Simulation summary

We ran DFT-PBEsol on NiAg11Sn4 in Pmm2 and found that its density of states within about 0.4 eV of the Fermi level is 0.328 states/eV per atom.

When a neutral Li interstitial in Mg4HfSnO8 in F-43m (28-atom cell) is calculated with hybrid DFT (HSE06) (remark: doubtful), the net spin moment of the cell is 0.500 μB and the largest spin moment on one atom is 0.131 μB.

When the (110) chalcopyrite ZnSiSb2 surface (film thickness 6.4 Å) is calculated with hybrid DFT (HSE06), the electron affinity is 4.82 eV.

When the (10-10) LaNi3Si2 surface in P6_3/mmc (film thickness 6.8 Å) is calculated with DFT-PBEsol, the surface energy is 1.99 J/m2.